| Formula | Space group | System | Functional | BTE-predicted c-direction phonon thermal conductivity κ_ph at 300 K in HSE06 [W/m·K] |
|---|---|---|---|---|
| LiCuGa2Te4 | I-4, No. 82 | temperature: 300 | HSE06 hybrid DFT | 7.69 |
| BaSiN2 | Cmce | temperature: 300 | HSE06 hybrid DFT | 8.42 |
| ScIn3S6 | R3, No. 146 | temperature: 300 | HSE06 hybrid DFT | 2.87 |
| Cu3PSe4 | I-42m, No. 121 | temperature: 300 | HSE06 hybrid DFT | 2.55 |
| Zn2SiO5 | Imm2, No. 44 | temperature: 300 | HSE06 hybrid DFT | 10.00 |
| In2Si2O7 | C2/m | temperature: 300 | HSE06 hybrid DFT | 10.39 |
| ordered HgGeAs0.5P1.5 | C2, No. 5 | temperature: 300 | HSE06 hybrid DFT | 2.64 |
| ilmenite NaSbO3 | - | temperature: 300 | HSE06 hybrid DFT | 3.03 |
| ordered InAs0.25P0.75 | Amm2, No. 38 | temperature: 300 | HSE06 hybrid DFT | 40.40 |
| ordered Hg0.5Zn0.5Se0.5S0.5 | R3m, No. 160 | temperature: 300 | HSE06 hybrid DFT | 1.34 |
| Ag2CdSiTe4 | I-42m | temperature: 300 | HSE06 hybrid DFT | 1.12 |
| Mg2GaSbN4 | Pc, No. 7 | temperature: 300 | HSE06 hybrid DFT | 55.59 |
| ZrSi2O6 | C2/c, No. 15 | temperature: 300 | HSE06 hybrid DFT | 3.26 |
| kesterite Ag2ZnGeS4 | I-4, No. 82 | temperature: 300 | HSE06 hybrid DFT | 0.99 |
| inverse spinel Mg2SnO4 | Imma, No. 74 | temperature: 300 | HSE06 hybrid DFT | 19.72 |
| TiSn2O4 | P42/mbc, No. 135 | temperature: 300 | HSE06 hybrid DFT | 4.55 |